B3LYP-D3(BJ) saddle energies with OrbMol vibrations in transition-state theory and a hole-coating simulation gives GeH2Me(OMe), 250 °C a log10 of the exposure required to coat the hole, in Pa·s of 8.16. B3LYP-D3(BJ) saddle energies with OrbMol vibrations in transition-state theory and a hole-coating simulation predicts that SiH2Me(NMe2), 300 °C has a log10 of the exposure required to coat the hole, in Pa·s of 4.11. B3LYP-D3(BJ) saddle energies with OrbMol vibrations in transition-state theory and a hole-coating simulation gives BEtCl2, 150 °C a log10 of the exposure required to coat the hole, in Pa·s of 1.47 and a log₁₀ of the slower surface's fractional coverage θ_slow of -3.45.